Computed values

According to transition-state theory on r2SCAN+rVV10, the reaction WOCl4 → WOCl3* + Cl* at a full inhibitor layer of butanethiol (bound by BuSH → C4H9S* + ½ H2; 6.1 per nm²) on bare W(110) (1.48 nm² cell, gas at 10 Pa) (remark: not checked against measurements; from a constrained structure, not a true saddle; the adsorbed precursor is ionized, so this holds only at about one per cell; the inhibitors move aside, over an unknown barrier; the top may be a constrained point on the way into the layer; the top of the way in, as none of the reaction's own was located; with estimated vibrations) has a log10(net TOF / s⁻¹) at 250 °C, without competing reactions of -20.9, a log10(net TOF / s⁻¹) at 400 °C, without competing reactions of -16.4 and a log10(net TOF / s⁻¹) at 550 °C, without competing reactions of -13.5.
According to transition-state theory on rev-vdW-DF2//r2SCAN+rVV10, the reaction Ru(EtCp)2 → C14H17Ru* + H* (by C-H scission; Ru(EtCp)2 = bis(ethylcyclopentadienyl)ruthenium) at a full inhibitor layer of benzenethiol (bound by PhSH → C6H5S* + ½ H2; 1.9 per nm²) on bare Ru(0001) surface (in-plane cell area 1.57 nm², pressure of the gas 10 Pa) (remark: not checked against measurements; assumes that the H is carried off; the inhibitors move aside, over an unknown barrier; with estimated vibrations) has a log10(net TOF / s⁻¹) at 150 °C, without competing reactions of -4.7, a log10(net TOF / s⁻¹) at 250 °C, without competing reactions of -4.2 and a log10(net TOF / s⁻¹) at 350 °C, without competing reactions of -3.7.
According to transition-state theory on HSE06-D3(BJ)//r2SCAN+rVV10, the reaction O-H* + RuCpEt(CO)2 → O-Ru(C5H5)(CO)2* + C2H6 (RuCpEt(CO)2 = dicarbonyl(cyclopentadienyl)(ethyl)ruthenium) at a full inhibitor layer of bis(dimethylamino)dimethylsilane (bound by SiMe2(NMe2)2 + H* → SiC4H12N* + C2H7N; 2.1 per nm²), less one molecule per cell, on amorphous SiO2 surface bearing 4.1 OH groups per nm² (in-plane cell area 1.45 nm², pressure of the gas 10 Pa) (remark: not checked against measurements; one patch of a glass that a learned potential made; the reference layer relaxed to a lower form; the slab has a lower form; with estimated vibrations) has a log10(net TOF / s⁻¹) at 150 °C, without competing reactions of -14.3, a log10(net TOF / s⁻¹) at 250 °C, without competing reactions of -11.8 and a log10(net TOF / s⁻¹) at 350 °C, without competing reactions of -10.1.
At the transition-state theory on rev-vdW-DF2//r2SCAN+rVV10 level, the reaction MoOCl4 → MoCl4* + O* on bare Rh(111) surface (in-plane cell area 0.99 nm², pressure of the gas 10 Pa) (remark: this method missed its lab check on sticking probabilities; a lower path may exist; a lower, reacted state exists; its electronic state is in doubt; r2SCAN+rVV10's magnetism here may be an artefact; the product can fall back, so it assumes a further step that takes 1 s; with estimated vibrations) shows a log10(net TOF / s⁻¹) at 150 °C, without competing reactions of -5.0, a log10(net TOF / s⁻¹) at 250 °C, without competing reactions of -4.0, a log10(net TOF / s⁻¹) at 350 °C, without competing reactions of -3.4 and a log10(net TOF / s⁻¹) at 450 °C, without competing reactions of -3.0.
According to transition-state theory on r2SCAN+rVV10, the reaction [C5HF6O2]* + Mo(CO)6 → [C5HF6O2]Mo(CO)5* + CO at a full inhibitor layer of hexafluoroacetylacetone (enol) (bound by Hhfac → C5HO2F6* + ½ H2; 2.8 per nm²) on clean (100)-oriented TiN surface (in-plane cell area 1.78 nm², pressure of the gas 10 Pa) (remark: not checked against measurements; from a constrained structure, not a true saddle; its electronic state is in doubt; the final products' energy is unknown; with estimated vibrations) has a log10(net TOF / s⁻¹) at 150 °C, without competing reactions of -51.1, a log10(net TOF / s⁻¹) at 250 °C, without competing reactions of -41.7 and a log10(net TOF / s⁻¹) at 350 °C, without competing reactions of -35.3.
At the transition-state theory on rev-vdW-DF2//r2SCAN+rVV10 level, the reaction N-H* + Ru(EtCp)2 → N-Ru(EtCp)* + EtCpH (Ru(EtCp)2 = bis(ethylcyclopentadienyl)ruthenium) at a full inhibitor layer of octylphosphonic acid (bound by OctPO3H2 + NH2* → PC8H18O3* + NH3; 4.3 per nm²), less one molecule per cell, on amorphous Si3N4 with 4.3 NH2 and 4.3 NH per 100 Å² of surface (in-plane cell area 1.16 nm², pressure of the gas 10 Pa) (remark: not checked against measurements; from a constrained structure, not a true saddle; its edge-sharing tetrahedra may be unusually reactive; one patch of a glass that a learned potential made; the final products' energy is unknown; the reference layer relaxed to a lower form; the slab has a lower form; with estimated vibrations) shows a log10(net TOF / s⁻¹) at 150 °C, without competing reactions of -78.1, a log10(net TOF / s⁻¹) at 250 °C, without competing reactions of -63.4 and a log10(net TOF / s⁻¹) at 350 °C, without competing reactions of -53.4.
According to transition-state theory on optB88-vdW//r2SCAN+rVV10, the reaction Ru(tmm)(CO)3 → Ru(tmm)(CO)2* + CO* (Ru(tmm)(CO)3 = tricarbonyl(trimethylenemethane)ruthenium) at a full inhibitor layer of pivalic acid (bound by tBuCOOH → C5H9O2* + ½ H2; 3.4 per nm²) on bare Cu(111) surface (in-plane cell area 1.48 nm², pressure of the gas 10 Pa) (remark: not checked against measurements; an unconfirmed saddle; the inhibitors move aside, over an unknown barrier; the product can fall back, so it assumes a further step that takes 1 s; with estimated vibrations) has a log10(net TOF / s⁻¹) at 150 °C, without competing reactions of -28.6.
At the transition-state theory on optB88-vdW//r2SCAN+rVV10 level, the reaction Hf(NO3)4 → Hf(NO3)3* + NO3* at a full inhibitor layer of aniline (bound by aniline + OH* → C6H6N* + H2O; 4.2 per nm²) on amorphous HfO2 surface bearing 6.7 OH groups per nm² (in-plane cell area 1.19 nm², pressure of the gas 10 Pa) (remark: not checked against measurements; a higher saddle may lie on the way; from a constrained structure, not a true saddle; one patch of a glass that a learned potential made; other bonds change too; the product can fall back, so it assumes a further step that takes 1 s; with estimated vibrations) shows a log10(net TOF / s⁻¹) at 150 °C, without competing reactions of -29.5, a log10(net TOF / s⁻¹) at 250 °C, without competing reactions of -26.9 and a log10(net TOF / s⁻¹) at 350 °C, without competing reactions of -25.1.
At the transition-state theory on r2SCAN+rVV10 level, the reaction Ru(EtCp)2 → C14H17Ru* + H* (by C-H scission; Ru(EtCp)2 = bis(ethylcyclopentadienyl)ruthenium) at a full inhibitor layer of 3-hexyne (bound by hexyne + H* → C6H11*; 2.7 per nm²) on Mo native oxide, modeled as a-MoO3 with 4.1 OH/nm² (in-plane cell area 1.46 nm², pressure of the gas 10 Pa) (remark: not checked against measurements; a higher saddle may lie on the way; no saddle was found; one patch of a glass that a learned potential made; the product can fall back, so it assumes a further step that takes 1 s; the products lie above the transition state; with estimated vibrations) shows a log10(net TOF / s⁻¹) at 150 °C, without competing reactions of -11.9, a log10(net TOF / s⁻¹) at 250 °C, without competing reactions of -12.3 and a log10(net TOF / s⁻¹) at 350 °C, without competing reactions of -12.5.
At the transition-state theory on HSE06-D3(BJ)//r2SCAN+rVV10 level, the reaction Mo(CO)6 → Mo(CO)5* + CO on H-passivated Si(110) with a single H bonded to every outermost Si atom (in-plane cell area 1.25 nm², pressure of the gas 10 Pa) (remark: r2SCAN+rVV10 missed its lab check on sticking probabilities) shows a log10(net TOF / s⁻¹) at 150 °C, without competing reactions of -12.1, a log10(net TOF / s⁻¹) at 250 °C, without competing reactions of -9.7, a log10(net TOF / s⁻¹) at 350 °C, without competing reactions of -8.0 and a log10(net TOF / s⁻¹) at 450 °C, without competing reactions of -6.8.
According to transition-state theory on r2SCAN+rVV10, the reaction O-[C3H9Si]* + Ru(EtCp)2 → O-Ru(EtCp)* + [C3H9Si]EtCp (Ru(EtCp)2 = bis(ethylcyclopentadienyl)ruthenium) at a full inhibitor layer of (dimethylamino)trimethylsilane (bound by SiMe3(NMe2) + H* → SiC3H9* + C2H7N; 2.5 per nm²) on Ru(0001) surface covered by disordered RuO2 with 3.8 OH/nm² (Ru native-oxide model) (in-plane cell area 1.57 nm², pressure of the gas 10 Pa) (remark: not checked against measurements; from a constrained structure, not a true saddle; one patch of a glass that a learned potential made; the final products' energy is unknown; with estimated vibrations) has a log10(net TOF / s⁻¹) at 150 °C, without competing reactions of -44.8, a log10(net TOF / s⁻¹) at 250 °C, without competing reactions of -36.4 and a log10(net TOF / s⁻¹) at 350 °C, without competing reactions of -30.7.
At the transition-state theory on r2SCAN+rVV10 level, the reaction Ru(acac)3 → Ru(acac)2* + acac* (Ru(acac)3 = tris(acetylacetonato)ruthenium) on bare TaN(100) (cubic, distorted) (in-plane cell area 1.54 nm², pressure of the gas 10 Pa) (remark: this method missed its lab check on sticking probabilities; a structure isn't fully relaxed; crowded by its periodic images; from a constrained structure, not a true saddle; its electronic state is in doubt; the adsorbed molecule has a nearly broken bond; the ideal slab's distortion is peculiar to this cell; with estimated vibrations) shows a log10(net TOF / s⁻¹) at 150 °C, without competing reactions of 3.9, a log10(net TOF / s⁻¹) at 250 °C, without competing reactions of 4.1, a log10(net TOF / s⁻¹) at 350 °C, without competing reactions of 4.0 and a log10(net TOF / s⁻¹) at 450 °C, without competing reactions of 4.0.
According to transition-state theory on r2SCAN+rVV10, the reaction O-H* + Ru(dmbd)(CO)3 → O-Ru(CO)3(dmbd·H)* (Ru(dmbd)(CO)3 = tricarbonyl(2,3-dimethylbutadiene)ruthenium) on (0001)-oriented 4H-SiC whose topmost Si atoms each carry one OH (in-plane cell area 0.98 nm², pressure of the gas 10 Pa) (remark: this method missed its lab check on sticking probabilities; on the hexagonally stacked one of this polytype's two terraces; the product can fall back, so it assumes a further step that takes 1 s; with estimated vibrations) has a log10(net TOF / s⁻¹) at 150 °C, without competing reactions of -25.8, a log10(net TOF / s⁻¹) at 250 °C, without competing reactions of -24.0, a log10(net TOF / s⁻¹) at 350 °C, without competing reactions of -22.7 and a log10(net TOF / s⁻¹) at 450 °C, without competing reactions of -21.8.
According to transition-state theory on HSE06-D3(BJ)//r2SCAN+rVV10, the reaction MoO2Br* + H2 → MoHOBr(OH)* on m-ZrO2(-111), hydroxylated with 4.5 μ2-OH per nm², bearing the product of O-H* + MoO2Br2 → O-MoO2Br* + HBr (in-plane cell area 1.33 nm², pressure of the gas 10 Pa) (remark: not checked against measurements; the product can fall back, so it assumes a further step that takes 1 s; with estimated vibrations) has a log10(net TOF / s⁻¹) at 150 °C, without competing reactions of -15.7, a log10(net TOF / s⁻¹) at 250 °C, without competing reactions of -14.1, a log10(net TOF / s⁻¹) at 350 °C, without competing reactions of -13.7 and a log10(net TOF / s⁻¹) at 450 °C, without competing reactions of -13.4.
At the transition-state theory on r2SCAN+rVV10 level, the reaction Hf(NMe2)4 → Hf(NMe2)3* + NMe2* (Hf(NMe2)4 = tetrakis(dimethylamido)hafnium) at a full inhibitor layer of butylphosphonic acid (bound by BuPO3H2 → PC4H10O3* + ½ H2; 4.8 per nm²) on bare Pt(111) surface (in-plane cell area 1.67 nm², pressure of the gas 10 Pa) (remark: not checked against measurements; a surface atom is drawn up, over an unknown barrier; from a constrained structure, not a true saddle; the final products' energy is unknown; the inhibitors move aside, over an unknown barrier; with estimated vibrations) shows a log10(net TOF / s⁻¹) at 150 °C, without competing reactions of -38.9, a log10(net TOF / s⁻¹) at 250 °C, without competing reactions of -32.9 and a log10(net TOF / s⁻¹) at 350 °C, without competing reactions of -28.8.
At the transition-state theory on optB88-vdW//r2SCAN+rVV10 level, the reaction Mo(CO)6 → Mo(CO)6* (between the inhibitors) at a full inhibitor layer of pyridine (bound by pyridine → C5H4N* + ½ H2; 4.6 per nm²), less one molecule per cell, on bare Mo(110) (1.54 nm² cell, gas at 10 Pa) (remark: not checked against measurements; from a constrained structure, not a true saddle; other bonds change too; the top may be a constrained point on the way into the layer; with estimated vibrations) shows a log10(net TOF / s⁻¹) at 150 °C, without competing reactions of 0.5 and a log10(net TOF / s⁻¹) at 250 °C, without competing reactions of -0.3.
According to transition-state theory on rev-vdW-DF2//r2SCAN+rVV10, the reaction Mo(CO)6 → Mo(CO)5* + CO on Ge(100)-(2×1), with one H on each dimer atom (1.28 nm² cell, gas at 10 Pa) (remark: this method missed its lab check on sticking probabilities) has a log10(net TOF / s⁻¹) at 150 °C, without competing reactions of -11.6, a log10(net TOF / s⁻¹) at 250 °C, without competing reactions of -9.2, a log10(net TOF / s⁻¹) at 350 °C, without competing reactions of -7.6 and a log10(net TOF / s⁻¹) at 450 °C, without competing reactions of -6.4.
According to transition-state theory on optB88-vdW//r2SCAN+rVV10, the reaction C10H23Si* + H2 → C10H24Si + H* at a full inhibitor layer of (dimethylamino)dimethyl(octyl)silane (bound by SiMe2(nOct)(NMe2) + H* → SiC10H23* + C2H7N; 2.7 per nm²) on amorphous Al2O3 surface bearing 7.2 OH groups per nm² (in-plane cell area 1.11 nm², pressure of the gas 10 Pa) (remark: r2SCAN+rVV10 missed its lab check on layers' densities and losses; a lower path may exist; crowded by its periodic images; includes a surface proton's move; one patch of a glass that a learned potential made; other bonds change too; the loss may only thin the layer; the slab has a lower form; with estimated vibrations) has a log10(net TOF / s⁻¹) at 150 °C, without competing reactions of -25.4, a log10(net TOF / s⁻¹) at 250 °C, without competing reactions of -20.1, a log10(net TOF / s⁻¹) at 350 °C, without competing reactions of -16.5 and a log10(net TOF / s⁻¹) at 450 °C, without competing reactions of -13.9.